DFT results

one Re atom on free-standing graphene with a divacancy whose 4 rim atoms each carry one H / RPBE on r²SCAN+rVV10 geometries (remark: the same calculation in r2SCAN+rVV10 missed its lab check; a second code binds it more weakly; the highest hop lies on one face, not in the crossing) / transition-state energy for penetration relative to the free atom: 0.44 eV
Au (single atom) / free-standing pristine 1L InSe / r²SCAN+rVV10 (remark: this method missed its lab check; may not be converged) / transition-state energy for penetration relative to the free atom: -0.68 eV / relative energy of the pass-through transition state (zero: Au atom in its bulk): 3.14 eV
free-standing defect-free H-phase WSe₂ monolayer with one Ir adatom, at 2% biaxial tensile strain / HSE06+rVV10 on r²SCAN+rVV10 geometries (remark: the same calculation in r2SCAN+rVV10 missed its lab check; may not be converged) / transition-state energy for penetration relative to the free atom: -2.23 eV
one Sn atom on free-standing monolayer h-BN with a single B vacancy / RPBE on r²SCAN+rVV10 geometries (remark: the same calculation in r2SCAN+rVV10 missed its lab check; the path didn't fully converge) / transition-state energy for penetration relative to the free atom: -3.07 eV / energy at the top of the pass-through path measured from the adatom state on the pristine monolayer: -3.03 eV
lone Pt atom on a substrate-free pristine 1T-PtSe₂ single layer / HSE06+rVV10 on r²SCAN+rVV10 geometries (remark: the same calculation in r2SCAN+rVV10 missed its lab check) / transition-state energy for penetration relative to the free atom: -1.50 eV
one potassium atom on an unsupported 1H-NbS₂ monolayer with a pair of sulfur vacancies stacked directly above one another in the two faces / RPBE on rev-vdW-DF2 geometries (remark: the same calculation in r2SCAN+rVV10 missed its lab check) / transition-state energy for penetration relative to the free atom: 1.25 eV / energy at the top of the pass-through path measured from the adatom state on the pristine monolayer: 4.41 eV
lone Fe atom on a substrate-free pristine 1T-PtSe₂ single layer / HSE06+rVV10 on r²SCAN+rVV10 geometries (remark: the same calculation in r2SCAN+rVV10 missed its lab check; may not be converged) / transition-state energy for penetration relative to the free atom: -1.44 eV
lone Pd atom on a substrate-free pristine 1T-ZrS₂ single layer / r²SCAN+rVV10 (remark: this method missed its lab check; may not be converged) / transition-state energy for penetration relative to the free atom: -1.23 eV / relative energy of the pass-through transition state (zero: Pd atom in its bulk): 3.21 eV
lone tin atom on a free-standing one-layer 1H-WS₂ membrane with a small pore of two neighbouring missing S columns / r²SCAN+rVV10 (remark: this method missed its lab check) / transition-state energy for penetration relative to the free atom: -0.08 eV / relative energy of the pass-through transition state (zero: Sn atom in its bulk): 3.32 eV / energy at the top of the pass-through path measured from the adatom state on the pristine monolayer: 0.94 eV
pristine free-standing h-BN monolayer with one P atom on its surface / HSE06-D3(BJ) on r²SCAN+rVV10 geometries (remark: r2SCAN+rVV10 missed the one such barrier measured; bonds of the sheet break open; the guest pulls one of the sheet's atoms from its place; partly strain, at r2SCAN+rVV10's lattice constant) / transition-state energy for permeation relative to the free atom: 5.79 eV
single Cr atom on free-standing ML 1T-TiS₂ with a top-bottom S vacancy pair at the shortest possible separation / HSE06+rVV10 on r²SCAN+rVV10 geometries (remark: the same calculation in r2SCAN+rVV10 missed its lab check; includes a lasting relaxation of the sheet; the empty opening is metastable) / transition-state energy for penetration relative to the free atom: -1.39 eV / energy at the top of the pass-through path measured from the adatom state on the pristine monolayer: 1.34 eV
one Re atom on free-standing monolayer 1H-MoS2 with a vacancy of one Mo and all its six S neighbours / HSE06+rVV10 on r²SCAN+rVV10 geometries (remark: the same calculation in r2SCAN+rVV10 missed its lab check; includes a lasting relaxation of the sheet; the empty opening is metastable; a second code binds it more weakly) / transition-state energy for penetration relative to the free atom: -6.80 eV
single K atom on free-standing ML 1T-TiS₂ with a top-bottom S vacancy pair at the shortest possible separation / r²SCAN+rVV10 (remark: this method missed its lab check; the empty opening is metastable) / transition-state energy for penetration relative to the free atom: -0.69 eV / relative energy of the pass-through transition state (zero: K atom in its bulk): 0.23 eV / energy at the top of the pass-through path measured from the adatom state on the pristine monolayer: 2.76 eV
one C atom on free-standing monolayer h-BN with a divacancy / rev-vdW-DF2 on r²SCAN+rVV10 geometries (remark: r2SCAN+rVV10 missed the one such barrier measured; the top is a crossing of two spin states, not a saddle; partly strain, at r2SCAN+rVV10's lattice constant) / transition-state energy for permeation relative to the free atom: -8.35 eV
one Ta atom on a substrate-free 1H-MoSe₂ single layer with an isolated Se vacancy in the upper atomic plane of Se / rev-vdW-DF2 on r²SCAN+rVV10 geometries (remark: the same calculation in r2SCAN+rVV10 missed its lab check; the path crosses beside the opening) / transition-state energy for penetration relative to the free atom: -1.85 eV / energy at the top of the pass-through path measured from the adatom state on the pristine monolayer: 0.49 eV
Re (single atom) / free-standing pristine 1L GaS / HSE06+rVV10 on r²SCAN+rVV10 geometries (remark: the same calculation in r2SCAN+rVV10 missed its lab check; may not be converged; a second code binds it more weakly; the highest hop lies on one face, not in the crossing) / transition-state energy for penetration relative to the free atom: -0.03 eV